Calculated properties

Calculations on the (110) surface of thortveitite-type scandium digermanate with r2SCAN yield a molecular H$_2$ adsorption energy (DFT, r2SCAN) of -0.16 eV. With rev-vdW-DF2, we obtain for CdSbI (space group Cmcm, No. 63) a crystallographic density D$_x$ of 5.14 g/cm³, a formation energy with respect to competing phases of 43 meV/atom and a density of states at the Fermi level of 0.00 per eV per atom. With r2SCAN+rVV10, we obtain for cubic perovskite HgCsF$_3$ an enthalpy of formation of -2.25 eV/atom. Calculations on the (111) surface of Pb16CrZr15O48 (space group P1) with r2SCAN yield a surface energy of 1.15 J/m2.